Relaxed structures from a DFT study of dicobalt hexacarbonyl tert-butylacetylene adsorbed on α-cristobalite SiO2(101) with 4.9 F per nm²

They can include metastable forms and reference structures, such as a clean host or a free molecule. Learned potentials proposed many of the starting structures, and made any amorphous part.

A slab (C12Co2F8H18O62Si32), relaxed in r2SCAN+rVV10 with the first 40 atoms held:
134
Lattice="12.8567 0 0 -2.0524 12.6918 0 0 0 32" pbc="T T F"
H 7.08 2.814 5
H 3.353 5.987 5
H -0.375 9.16 5
H 8.755 12.333 5
H 1.73 0.184 5.474
H 10.859 3.357 5.474
H 7.132 6.53 5.474
H 3.405 9.703 5.474
O 5.86 1.102 6.332
O 2.133 4.275 6.332
O 11.262 7.448 6.332
O 7.535 10.621 6.332
Si 6.589 2.542 6.355
Si 2.862 5.715 6.355
Si -0.866 8.888 6.355
Si 8.264 12.061 6.355
Si 2.254 0.294 6.843
O 9.267 0.518 6.773
Si 11.383 3.467 6.843
O 5.539 3.691 6.773
Si 7.656 6.64 6.843
O 1.812 6.864 6.773
Si 3.929 9.813 6.843
O 10.941 10.037 6.773
O 0 2.816 6.898
O 9.129 5.989 6.898
O 5.402 9.162 6.898
O 1.675 12.335 6.898
Si 5.232 0.017 7.345
O 2.383 1.84 7.29
Si 1.505 3.19 7.345
O 11.512 5.013 7.29
Si 10.634 6.363 7.345
O 7.785 8.186 7.29
Si 6.907 9.536 7.345
O 4.058 11.358 7.29
O 7.806 2.577 7.414
O 4.078 5.75 7.414
O 0.351 8.923 7.414
O 9.48 12.096 7.414
Si 9.104 1.718 7.847
Si 5.377 4.893 7.841
Si 1.648 8.064 7.846
Si 10.778 11.237 7.845
O 10.408 2.673 7.866
O 6.681 5.847 7.866
O 2.953 9.018 7.866
O -0.774 12.192 7.866
O 5.259 0.641 8.836
O 1.533 3.814 8.836
O 10.672 6.999 8.831
O 6.938 10.164 8.835
O 8.902 1.124 9.333
O 5.169 4.3 9.323
O 1.44 7.469 9.329
O 10.576 10.639 9.329
Si 4.711 0.341 10.325
O 0.25 2.076 10.303
Si 0.986 3.515 10.324
O 9.396 5.24 10.265
Si 10.12 6.685 10.314
O 5.65 8.422 10.284
Si 6.383 9.864 10.32
O 1.929 11.59 10.302
O 9.058 7.82 10.748
Si 9.512 1.258 10.826
O 3.652 1.477 10.756
Si 5.788 4.431 10.809
O -0.065 4.661 10.753
Si 2.051 7.603 10.821
Si -1.669 10.776 10.82
O 5.336 11.007 10.757
O 10.985 0.603 10.885
O 7.264 3.785 10.857
O 3.525 6.946 10.867
O -0.197 10.119 10.882
Si 12.493 0.975 11.306
O 9.652 2.81 11.256
Si 8.771 4.151 11.276
O 5.921 5.982 11.254
Si 5.03 7.32 11.282
O 2.199 9.151 11.255
Si 1.311 10.491 11.303
O -1.533 12.324 11.255
O 5.926 0.377 11.383
O 2.2 3.545 11.383
O 11.324 6.718 11.385
O 7.596 9.882 11.386
O 8.537 0.467 11.829
Si 3.505 2.702 11.799
O 4.815 3.63 11.803
Si -0.225 5.874 11.807
O 1.072 6.822 11.828
Si 8.906 9.041 11.793
O 10.207 9.982 11.821
Si 5.177 12.226 11.809
F 8.803 4.783 12.717
F 5.077 7.924 12.737
F 12.533 1.559 12.764
F 1.345 11.076 12.762
F -0.438 5.305 13.249
F 8.703 8.463 13.24
F 4.971 11.643 13.248
F 3.32 2.147 13.253
O 3.376 5.363 13.84
H 7.173 6.508 13.753
O 6.703 2.438 13.96
C 6.31 3.339 14.547
C 4.299 5.131 14.481
C 6.886 6.186 14.739
H 6.367 9.148 14.907
H 4.124 7.955 14.966
O 9.565 3.359 15.206
Co 5.729 4.782 15.415
C 8.918 4.21 15.607
C 6.311 6.617 15.871
C 6.433 9.068 15.993
C 4.209 7.926 16.052
Co 7.906 5.535 16.252
C 9.13 6.784 16.29
O 9.939 7.591 16.295
H 7.487 9.031 16.275
H 3.63 7.082 16.429
H 5.997 9.968 16.433
C 5.676 7.828 16.495
H 3.775 8.845 16.452
C 5.012 4.247 16.957
O 4.545 3.929 17.949
C 7.717 5.159 17.988
C 5.732 7.763 18.02
H 5.249 6.857 18.394
H 6.763 7.775 18.376
H 5.214 8.623 18.447
O 7.594 4.915 19.096

A slab (C12Co2F8H18O62Si32), relaxed in r2SCAN+rVV10 with the first 40 atoms held:
134
Lattice="12.8567 0 0 -2.0524 12.6918 0 0 0 32" pbc="T T F"
H 7.08 2.814 5
H 3.353 5.987 5
H -0.375 9.16 5
H 8.755 12.333 5
H 1.73 0.184 5.474
H 10.859 3.357 5.474
H 7.132 6.53 5.474
H 3.405 9.703 5.474
O 5.86 1.102 6.332
O 2.133 4.275 6.332
O 11.262 7.448 6.332
O 7.535 10.621 6.332
Si 6.589 2.542 6.355
Si 2.862 5.715 6.355
Si -0.866 8.888 6.355
Si 8.264 12.061 6.355
Si 2.254 0.294 6.843
O 9.267 0.518 6.773
Si 11.383 3.467 6.843
O 5.539 3.691 6.773
Si 7.656 6.64 6.843
O 1.812 6.864 6.773
Si 3.929 9.813 6.843
O 10.941 10.037 6.773
O 0 2.816 6.898
O 9.129 5.989 6.898
O 5.402 9.162 6.898
O 1.675 12.335 6.898
Si 5.232 0.017 7.345
O 2.383 1.84 7.29
Si 1.505 3.19 7.345
O 11.512 5.013 7.29
Si 10.634 6.363 7.345
O 7.785 8.186 7.29
Si 6.907 9.536 7.345
O 4.058 11.358 7.29
O 7.806 2.577 7.414
O 4.078 5.75 7.414
O 0.351 8.923 7.414
O 9.48 12.096 7.414
Si 9.104 1.718 7.847
Si 5.376 4.893 7.842
Si 1.648 8.064 7.845
Si 10.779 11.237 7.844
O 10.407 2.673 7.866
O 6.681 5.847 7.866
O 2.953 9.018 7.866
O -0.775 12.192 7.866
O 5.261 0.642 8.836
O 1.535 3.816 8.835
O 10.673 7 8.83
O 6.94 10.164 8.835
O 8.904 1.123 9.332
O 5.168 4.303 9.325
O 1.44 7.469 9.329
O 10.578 10.639 9.328
Si 4.71 0.346 10.325
O 0.245 2.087 10.306
Si 0.987 3.523 10.324
O 9.394 5.25 10.268
Si 10.121 6.693 10.314
O 5.648 8.426 10.286
Si 6.382 9.867 10.319
O 1.923 11.599 10.301
O -0.06 4.673 10.749
O 9.062 7.833 10.744
Si 9.512 1.261 10.825
O 3.655 1.487 10.753
Si 5.788 4.436 10.811
Si 2.052 7.608 10.82
Si -1.667 10.783 10.818
O 5.335 11.013 10.75
O 10.985 0.606 10.888
O 7.264 3.789 10.854
O 3.525 6.949 10.87
O -0.197 10.121 10.887
O 9.653 2.814 11.25
O 2.202 9.158 11.248
O -1.527 12.333 11.244
Si 12.494 0.98 11.306
Si 8.772 4.155 11.274
O 5.922 5.986 11.255
Si 5.03 7.324 11.284
Si 1.312 10.495 11.303
O 5.923 0.379 11.386
O 2.201 3.552 11.384
O 11.325 6.726 11.385
O 7.593 9.888 11.387
O 8.535 0.472 11.827
Si 3.506 2.709 11.8
O 4.817 3.637 11.808
Si -0.224 5.883 11.806
O 1.072 6.833 11.831
Si 8.907 9.052 11.791
O 10.204 9.998 11.822
Si 5.177 12.229 11.806
F 8.803 4.783 12.717
F 5.077 7.927 12.739
F 12.537 1.557 12.766
F 1.351 11.077 12.763
F -0.438 5.31 13.247
F 8.709 8.473 13.238
F 4.975 11.641 13.245
F 3.32 2.149 13.252
H 7.204 6.539 13.729
O 3.428 5.368 13.886
O 6.78 2.488 13.963
C 4.36 5.15 14.519
C 6.388 3.383 14.561
C 6.939 6.229 14.724
H 6.401 9.196 14.88
H 4.167 7.99 14.988
O 9.661 3.424 15.203
Co 5.808 4.823 15.434
C 9.009 4.277 15.591
C 6.382 6.668 15.863
C 6.49 9.12 15.965
C 4.274 7.964 16.072
Co 7.994 5.605 16.224
C 9.209 6.863 16.218
O 10.014 7.675 16.192
H 7.549 9.088 16.224
H 6.06 10.02 16.41
H 3.709 7.115 16.462
C 5.75 7.88 16.488
H 3.839 8.879 16.48
C 5.129 4.295 16.997
O 4.689 3.981 18.003
C 7.842 5.257 17.97
C 5.833 7.827 18.013
H 5.365 6.921 18.402
H 6.871 7.849 18.35
H 5.317 8.688 18.443
O 7.743 5.031 19.085

A slab (C12Co2F8H18O62Si32), relaxed in r2SCAN+rVV10 with the first 40 atoms held:
134
Lattice="12.8567 0 0 -2.0524 12.6918 0 0 0 32" pbc="T T F"
H 7.08 2.814 5
H 3.353 5.987 5
H -0.375 9.16 5
H 8.755 12.333 5
H 1.73 0.184 5.474
H 10.859 3.357 5.474
H 7.132 6.53 5.474
H 3.405 9.703 5.474
O 5.86 1.102 6.332
O 2.133 4.275 6.332
O 11.262 7.448 6.332
O 7.535 10.621 6.332
Si 6.589 2.542 6.355
Si 2.862 5.715 6.355
Si -0.866 8.888 6.355
Si 8.264 12.061 6.355
Si 2.254 0.294 6.843
O 9.267 0.518 6.773
Si 11.383 3.467 6.843
O 5.539 3.691 6.773
Si 7.656 6.64 6.843
O 1.812 6.864 6.773
Si 3.929 9.813 6.843
O 10.941 10.037 6.773
O 0 2.816 6.898
O 9.129 5.989 6.898
O 5.402 9.162 6.898
O 1.675 12.335 6.898
Si 5.232 0.017 7.345
O 2.383 1.84 7.29
Si 1.505 3.19 7.345
O 11.512 5.013 7.29
Si 10.634 6.363 7.345
O 7.785 8.186 7.29
Si 6.907 9.536 7.345
O 4.058 11.358 7.29
O 7.806 2.577 7.414
O 4.078 5.75 7.414
O 0.351 8.923 7.414
O 9.48 12.096 7.414
Si 9.104 1.718 7.847
Si 5.376 4.891 7.845
Si 1.649 8.064 7.845
Si 10.779 11.239 7.841
O 10.408 2.673 7.866
O 6.68 5.847 7.866
O 2.953 9.019 7.866
O -0.774 12.193 7.866
O 5.271 0.652 8.832
O 1.535 3.818 8.835
O 10.662 6.989 8.835
O 6.936 10.161 8.836
O 8.903 1.122 9.331
O 5.175 4.294 9.329
O 1.445 7.466 9.328
O 10.574 10.643 9.323
Si 4.712 0.35 10.313
O 0.233 2.09 10.288
Si 0.974 3.527 10.319
O 9.371 5.261 10.306
Si 10.109 6.699 10.324
O 5.641 8.436 10.308
Si 6.384 9.871 10.325
O 1.927 11.601 10.268
O 3.656 1.493 10.739
O -0.068 4.679 10.746
O 9.057 7.845 10.745
O 5.338 11.024 10.746
Si 9.507 1.266 10.826
Si 5.784 4.437 10.82
Si 2.056 7.605 10.819
Si -1.668 10.786 10.81
O 10.977 0.604 10.89
O 7.254 3.777 10.89
O 3.527 6.947 10.882
O -0.194 10.133 10.867
O 9.655 2.818 11.245
O 5.925 5.989 11.247
O 2.203 9.16 11.237
O -1.527 12.338 11.24
Si 12.487 0.982 11.291
Si 8.764 4.154 11.307
Si 5.034 7.325 11.304
Si 1.317 10.498 11.271
O 5.911 0.377 11.391
O 2.186 3.547 11.385
O 11.322 6.734 11.385
O 7.595 9.901 11.388
O 8.517 0.494 11.831
Si 3.498 2.709 11.79
O 4.797 3.653 11.823
Si -0.229 5.892 11.806
O 1.078 6.826 11.828
Si 8.905 9.061 11.798
O 10.211 9.997 11.808
Si 5.173 12.232 11.805
F 12.554 1.573 12.747
F 1.37 11.108 12.724
F 8.799 4.735 12.766
F 5.065 7.902 12.766
F 3.298 2.124 13.233
F -0.432 5.306 13.244
F 8.724 8.49 13.246
F 4.96 11.653 13.245
H 1.803 0.127 13.723
O -0.644 8.834 13.888
O 8.76 11.603 13.985
C -1.025 9.716 14.513
C 9.713 11.379 14.58
C -0.488 12.485 14.718
H 2.509 12.58 14.791
H 1.807 10.133 14.893
O 11.122 1.872 15.318
Co -1.614 11.078 15.435
C 12.102 1.404 15.669
C 0.081 12.012 15.837
C 2.459 12.629 15.88
C 1.795 10.219 15.979
Co 0.771 0.675 16.25
H 4.273 0.962 16.169
C 1.752 2.122 16.239
O 2.381 3.077 16.213
H 3.444 12.383 16.282
H 1.096 9.485 16.383
H 2.793 9.982 16.352
C 1.415 11.64 16.422
C 10.882 10.295 16.996
C 1.388 11.692 17.949
C 0.505 0.432 18
O 10.672 9.796 18.001
H 3.255 0.016 18.304
H 2.348 11.362 18.349
H 0.61 11.04 18.352
O 0.331 0.275 19.117

A slab (C12Co2F8H18O62Si32), relaxed in r2SCAN+rVV10 with the first 40 atoms held:
134
Lattice="12.8567 0 0 -2.0524 12.6918 0 0 0 32" pbc="T T F"
H 7.08 2.814 5
H 3.353 5.987 5
H -0.375 9.16 5
H 8.755 12.333 5
H 1.73 0.184 5.474
H 10.859 3.357 5.474
H 7.132 6.53 5.474
H 3.405 9.703 5.474
O 5.86 1.102 6.332
O 2.133 4.275 6.332
O 11.262 7.448 6.332
O 7.535 10.621 6.332
Si 6.589 2.542 6.355
Si 2.862 5.715 6.355
Si -0.866 8.888 6.355
Si 8.264 12.061 6.355
Si 2.254 0.294 6.843
O 9.267 0.518 6.773
Si 11.383 3.467 6.843
O 5.539 3.691 6.773
Si 7.656 6.64 6.843
O 1.812 6.864 6.773
Si 3.929 9.813 6.843
O 10.941 10.037 6.773
O 0 2.816 6.898
O 9.129 5.989 6.898
O 5.402 9.162 6.898
O 1.675 12.335 6.898
Si 5.232 0.017 7.345
O 2.383 1.84 7.29
Si 1.505 3.19 7.345
O 11.512 5.013 7.29
Si 10.634 6.363 7.345
O 7.785 8.186 7.29
Si 6.907 9.536 7.345
O 4.058 11.358 7.29
O 7.806 2.577 7.414
O 4.078 5.75 7.414
O 0.351 8.923 7.414
O 9.48 12.096 7.414
Si 9.103 1.718 7.847
Si 5.376 4.891 7.845
Si 1.649 8.064 7.846
Si 10.779 11.239 7.841
O 10.408 2.672 7.866
O 6.68 5.846 7.866
O 2.953 9.019 7.866
O -0.774 12.193 7.866
O 5.269 0.649 8.833
O 1.537 3.823 8.833
O 10.662 6.988 8.836
O 6.933 10.162 8.836
O 8.898 1.123 9.331
O 5.175 4.295 9.33
O 1.444 7.471 9.331
O 10.574 10.644 9.324
Si 4.721 0.339 10.318
O 0.252 2.071 10.269
Si 0.98 3.515 10.316
O 9.386 5.245 10.303
Si 10.116 6.687 10.325
O 5.657 8.42 10.304
Si 6.39 9.861 10.325
O 1.948 11.583 10.277
Si 9.51 1.258 10.824
O 3.657 1.471 10.752
Si 5.787 4.429 10.821
O -0.071 4.654 10.755
Si 2.057 7.598 10.822
O 9.058 7.825 10.754
Si -1.665 10.778 10.81
O 5.337 11.003 10.76
O 10.984 0.602 10.871
O 7.259 3.774 10.882
O 3.532 6.946 10.873
O -0.188 10.132 10.86
Si 12.492 0.977 11.278
O 9.654 2.807 11.256
Si 8.768 4.146 11.306
O 5.922 5.977 11.259
Si 5.037 7.318 11.303
O 2.197 9.147 11.262
Si 1.32 10.491 11.281
O -1.529 12.328 11.251
O 5.927 0.374 11.387
O 2.194 3.536 11.38
O 11.333 6.724 11.382
O 7.606 9.892 11.382
O 8.531 0.473 11.829
Si 3.502 2.696 11.793
O 4.805 3.634 11.821
Si -0.225 5.874 11.807
O 1.087 6.801 11.825
Si 8.91 9.048 11.799
O 10.221 9.977 11.805
Si 5.181 12.221 11.809
F 12.552 1.589 12.726
F 1.357 11.111 12.73
F 8.797 4.734 12.763
F 5.063 7.904 12.761
F 3.296 2.123 13.24
F -0.432 5.296 13.248
F 8.725 8.484 13.249
F 4.961 11.654 13.253
H 1.748 0.153 13.742
O -0.644 8.88 13.927
O 8.695 11.582 13.924
C -1.062 9.757 14.537
C 9.64 11.377 14.541
C -0.577 12.527 14.733
H 4.46 0.042 14.945
H 1.761 10.268 14.991
O 10.964 1.862 15.194
Co -1.704 11.112 15.434
C 11.943 1.418 15.579
C -0.043 12.087 15.882
C 4.363 0.079 16.032
C 1.71 10.343 16.076
Co 0.608 0.73 16.217
C 1.553 2.202 16.203
O 2.157 3.172 16.172
H 4.082 1.093 16.319
H 1.02 9.584 16.45
H 2.702 10.131 16.48
C 1.274 11.746 16.52
H 3.284 12.55 16.475
C 10.761 10.336 16.991
C 0.29 0.509 17.962
O 10.528 9.84 17.992
C 1.182 11.78 18.045
H 3.007 0.094 18.403
H 0.406 11.103 18.408
H 2.133 11.471 18.482
O 0.084 0.361 19.075

A slab (C12Co2F8H18O62Si32), relaxed in r2SCAN+rVV10 with the first 40 atoms held:
134
Lattice="12.8567 0 0 -2.0524 12.6918 0 0 0 32" pbc="T T F"
H 7.08 2.814 5
H 3.353 5.987 5
H -0.375 9.16 5
H 8.755 12.333 5
H 1.73 0.184 5.474
H 10.859 3.357 5.474
H 7.132 6.53 5.474
H 3.405 9.703 5.474
O 5.86 1.102 6.332
O 2.133 4.275 6.332
O 11.262 7.448 6.332
O 7.535 10.621 6.332
Si 6.589 2.542 6.355
Si 2.862 5.715 6.355
Si -0.866 8.888 6.355
Si 8.264 12.061 6.355
Si 2.254 0.294 6.843
O 9.267 0.518 6.773
Si 11.383 3.467 6.843
O 5.539 3.691 6.773
Si 7.656 6.64 6.843
O 1.812 6.864 6.773
Si 3.929 9.813 6.843
O 10.941 10.037 6.773
O 0 2.816 6.898
O 9.129 5.989 6.898
O 5.402 9.162 6.898
O 1.675 12.335 6.898
Si 5.232 0.017 7.345
O 2.383 1.84 7.29
Si 1.505 3.19 7.345
O 11.512 5.013 7.29
Si 10.634 6.363 7.345
O 7.785 8.186 7.29
Si 6.907 9.536 7.345
O 4.058 11.358 7.29
O 7.806 2.577 7.414
O 4.078 5.75 7.414
O 0.351 8.923 7.414
O 9.48 12.096 7.414
Si 9.104 1.72 7.841
Si 5.376 4.891 7.846
Si 1.649 8.064 7.845
Si 10.778 11.237 7.846
O 10.408 2.674 7.866
O 6.68 5.846 7.866
O 2.953 9.019 7.866
O -0.775 12.192 7.865
O 5.259 0.64 8.836
O 1.547 3.832 8.828
O 10.659 6.982 8.839
O 6.934 10.161 8.836
O 8.898 1.127 9.324
O 5.173 4.295 9.331
O 1.446 7.467 9.329
O 10.577 10.64 9.33
O 0.26 2.068 10.238
Si 4.712 0.341 10.325
Si 0.986 3.512 10.306
O 9.367 5.253 10.311
Si 10.107 6.692 10.327
O 5.655 8.416 10.3
Si 6.385 9.859 10.324
O 1.927 11.592 10.305
O -0.077 4.646 10.741
Si 9.515 1.257 10.811
O 3.66 1.486 10.753
Si 5.775 4.429 10.826
Si 2.056 7.601 10.821
O 9.065 7.842 10.758
Si -1.67 10.778 10.823
O 5.323 10.995 10.752
O 10.992 0.612 10.861
O 7.248 3.77 10.889
O 3.529 6.946 10.883
O -0.198 10.12 10.884
O -1.524 12.332 11.242
Si 12.504 0.981 11.258
O 9.647 2.806 11.258
Si 8.754 4.143 11.304
O 5.923 5.978 11.258
Si 5.038 7.319 11.304
O 2.192 9.148 11.26
Si 1.31 10.492 11.308
O 5.927 0.374 11.383
O 2.183 3.536 11.385
O 11.324 6.712 11.388
O 7.597 9.897 11.384
O 8.542 0.454 11.802
Si 3.494 2.699 11.806
O 4.788 3.652 11.828
Si -0.226 5.864 11.791
O 1.077 6.803 11.821
Si 8.903 9.06 11.812
O 10.21 9.994 11.829
Si 5.178 12.219 11.796
F 12.557 1.624 12.694
F 8.804 4.723 12.768
F 5.071 7.906 12.762
F 1.347 11.077 12.765
F 3.284 2.128 13.249
F -0.431 5.279 13.234
F 8.7 8.474 13.25
F 4.991 11.658 13.248
H 10.909 3.208 13.773
O 7.137 2.11 13.936
O 8.338 11.79 13.909
C 10.035 -0.001 14.52
C 8.068 1.839 14.55
C 10.663 2.846 14.757
O -1.603 12.631 15.029
H 7.975 4.655 15.136
H 10.233 5.802 15.057
Co 9.516 1.435 15.435
C 12.694 0.792 15.479
C 10.15 3.241 15.931
C 10.334 5.68 16.136
Co 11.742 2.123 16.195
C 0.147 3.335 16.187
O 0.981 4.116 16.158
C 8.087 4.587 16.218
H 11.396 5.606 16.377
H 7.499 3.743 16.582
C 9.563 4.441 16.618
H 9.936 6.573 16.623
H 7.686 5.501 16.661
C 8.845 0.867 16.986
C 11.623 1.711 17.93
O 8.41 0.524 17.985
C 9.66 4.322 18.137
H 9.167 3.415 18.493
H 10.701 4.297 18.463
H 9.176 5.18 18.608
O 11.541 1.444 19.036

A slab (C12Co2F8H18O62Si32), relaxed in r2SCAN+rVV10 with the first 40 atoms held:
134
Lattice="12.8567 0 0 -2.0524 12.6918 0 0 0 32" pbc="T T F"
H 7.08 2.814 5
H 3.353 5.987 5
H -0.375 9.16 5
H 8.755 12.333 5
H 1.73 0.184 5.474
H 10.859 3.357 5.474
H 7.132 6.53 5.474
H 3.405 9.703 5.474
O 5.86 1.102 6.332
O 2.133 4.275 6.332
O 11.262 7.448 6.332
O 7.535 10.621 6.332
Si 6.589 2.542 6.355
Si 2.862 5.715 6.355
Si -0.866 8.888 6.355
Si 8.264 12.061 6.355
Si 2.254 0.294 6.843
O 9.267 0.518 6.773
Si 11.383 3.467 6.843
O 5.539 3.691 6.773
Si 7.656 6.64 6.843
O 1.812 6.864 6.773
Si 3.929 9.813 6.843
O 10.941 10.037 6.773
O 0 2.816 6.898
O 9.129 5.989 6.898
O 5.402 9.162 6.898
O 1.675 12.335 6.898
Si 5.232 0.017 7.345
O 2.383 1.84 7.29
Si 1.505 3.19 7.345
O 11.512 5.013 7.29
Si 10.634 6.363 7.345
O 7.785 8.186 7.29
Si 6.907 9.536 7.345
O 4.058 11.358 7.29
O 7.806 2.577 7.414
O 4.078 5.75 7.414
O 0.351 8.923 7.414
O 9.48 12.096 7.414
Si 9.104 1.718 7.845
Si 5.376 4.891 7.846
Si 1.649 8.066 7.841
Si 10.778 11.237 7.846
O 10.408 2.673 7.866
O 6.68 5.846 7.865
O 2.954 9.02 7.866
O -0.774 12.192 7.865
O 5.26 0.642 8.836
O 1.53 3.816 8.836
O 10.663 6.988 8.836
O 6.946 10.175 8.83
O 8.903 1.121 9.329
O 5.177 4.296 9.332
O 1.442 7.471 9.323
O 10.577 10.641 9.332
Si 4.709 0.346 10.324
O 0.26 2.074 10.307
Si 0.988 3.517 10.326
O 9.392 5.248 10.309
Si 10.122 6.69 10.327
O 5.675 8.413 10.258
Si 6.396 9.858 10.312
O 1.925 11.596 10.3
Si 9.518 1.256 10.819
O 3.662 1.489 10.761
Si 5.791 4.43 10.823
O -0.071 4.653 10.761
O 3.543 6.956 10.847
Si 2.067 7.603 10.806
O 9.068 7.832 10.757
Si -1.669 10.775 10.824
O 5.332 10.991 10.752
O 10.991 0.6 10.879
O 7.266 3.777 10.877
O -0.197 10.117 10.879
O 2.204 9.152 11.25
Si 12.498 0.972 11.305
O 9.655 2.803 11.257
Si 8.772 4.146 11.307
O 5.931 5.981 11.252
Si 5.05 7.322 11.268
Si 1.311 10.487 11.295
O -1.524 12.325 11.257
O 5.929 0.37 11.382
O 2.207 3.556 11.38
O 11.339 6.727 11.384
O 7.6 9.892 11.383
O 8.54 0.46 11.821
Si 3.508 2.712 11.809
O 4.822 3.634 11.827
Si -0.215 5.88 11.801
O 1.096 6.807 11.805
Si 8.907 9.049 11.807
O 10.206 9.994 11.83
Si 5.183 12.217 11.791
F 5.084 7.956 12.708
F 12.526 1.554 12.765
F 8.804 4.726 12.767
F 1.362 11.072 12.756
F 4.974 11.646 13.241
F 3.298 2.135 13.251
F -0.402 5.328 13.256
F 8.69 8.482 13.252
O 3.093 5.568 13.784
H 3.636 9.702 13.938
O -0.172 8.551 13.982
C 2.737 6.444 14.432
C 0.764 8.268 14.581
C 3.381 9.27 14.892
O 5.972 6.265 15.017
H 1.66 11.798 15.084
Co 2.217 7.814 15.437
C 5.37 7.105 15.503
H 0.402 10.726 15.719
C 1.21 11.406 15.996
C 2.85 9.566 16.086
Co 4.439 8.418 16.275
C 5.72 9.609 16.285
O 6.564 10.379 16.25
H 3.892 12.023 16.292
H 0.774 12.238 16.552
C 1.566 7.094 16.935
C 2.257 10.7 16.869
C 3.38 11.695 17.198
H 2.956 12.573 17.69
O 1.162 6.63 17.897
H 4.113 11.247 17.871
C 4.322 7.951 17.995
H 0.762 9.557 17.951
C 1.605 10.216 18.163
H 1.233 11.069 18.733
H 2.318 9.675 18.788
O 4.252 7.656 19.096
